PET-MAD-S 1.6 (machine-learned potential) run on (100) LiAs surface (space group P2₁/c), 10.2 Å thick finished: surface energy = 0.2 J/m²
PBEsol run on ScZrSe₃ (space group P6̄c2) finished: volume = 23 Å³ per atom
r2SCAN+SOC run on Nb₃Ru₇Ir₂ (space group P4̄m2), neutral iridium vacancy, relative to the pure elements, supercell of 48 atoms finished: formation energy = 3.3 eV
PBEsol run on Cs₃K₂AgSb₂ (space group R3̄m), cadmium substituting for silver, 1 out of 4 (remark: doubtful) finished: net spin moment of the cell = 0.241 μB, largest spin moment on one atom = 0.018 μB
LDA run on (100) Rb₂HgGeSe₄ surface (space group I4̄), 11.6 Å thick (remark: doubtful: it includes the strain energy of another functional's geometry) finished: surface energy = 0.2 J/m²
r2SCAN run on (110) CaBi₂O₄ surface (space group C2/m), 13.3 Å thick finished: calculated band gap = 2.4 eV
BEEF-vdW run on LaScCu2Ni2 (space group P-3m1) finished: calculated band gap = 0.0 eV
r2SCAN run on ordered Ta₀.₅Nb₀.₅WCo₆ (space group P3m1), neutral cobalt vacancy (next to 8 Co, 2 Nb, 1 Ta and 1 W), 48 atoms per supercell (remark: doubtful: the cells may be in different spin or electronic states, so their differences needn't come from the stated change) finished: density of states within about 0.4 eV of the Fermi level = 0.622 states/eV per atom, net spin moment of the cell = 16.05 μB
HISS run on Sr₂ScZrO₆ (space group P2₁/c), neutral zirconium vacancy, 40 atoms per supercell finished: density of states within about 0.4 eV of the Fermi level = 0.587 states/eV per atom
BEEF-vdW run on KHS (space group Cmcm), phosphorus substituting for sulfur, 1 out of 8 finished: substitution energy = 2.6 eV
HISS run on (010) Cs₂SrSn₂Se₄ surface (space group C2/m), 4.2 Å thick (remark: doubtful: it includes the strain energy of another functional's geometry) finished: surface energy = 0.2 J/m²
PBEsol run on In4P3Sb (space group Pmm2), neutral In-on-Sb antisite, 32-atom cell, from the pure elements finished: formation energy = 1.3 eV